compound, symmetry, case, method, remark, result
CaF2, No. 225, H_i-Na_Ca associate, PBE0, -, binding energy of the complex for Na_Ca⁰ + H_i⁺¹ → (Na_Ca–H_i)⁺¹ (positive = bound) 0.63 eV; binding energy of the complex for Na_Ca⁻¹ + H_i⁺¹ → (Na_Ca–H_i)⁰ (positive = bound) 1.08 eV; binding energy of the complex for Na_Ca⁻¹ + H_i⁻¹ → (Na_Ca–H_i)⁻² (positive = bound) -0.34 eV
Ru7IrO16, Immm, dilute N solute on O's site, DFT-r2SCAN, with a chemical potential of -1.46 eV for the replaced atom, solution energy relative to the elemental solute 0.97 eV
WSeS, P-6m2, S vacancy, r2SCAN+rVV10 with HSE06 band edges, -, FWHM at 300 K of the luminescence from hole capture by a centre of charge -1 0.17 eV
Ir3Ca5O12, No. 189, "Ca–Ir antisite pair, charge: 0", DFT-r2SCAN, -, defect formation energy E_form of a closely spaced antisite pair 3.02 eV
B2 RhMn, -, "neutral v_Mn defect, Mn-rich", DFT-r2SCAN, -, ΔE_f without atomic relaxation 2.83 eV; change in total magnetic moment 5 μB
ScYSrTe4(111) slab, No. 10, "Te termination above SrYScTe2, from the bulk band edges", DFT-HSE06, -, E_vac − E_CBM 3.90 eV
Ni, Fm-3m, "(111) surface, ending in Ni over Ni", DFT-r2SCAN, -, outward relaxation of surface Ni atoms relative to the slab center -0.02 Å
V2ZrCaO8, No. 119, "Va_O defect, site 8i at 0.32 0 0.06", r2SCAN with HSE06 band edges, further charges may be stable, no. of unpaired e⁻ (charge +2) 0.00; no. of unpaired e⁻ (charge +1) 1; no. of unpaired e⁻ (charge 0) 0.00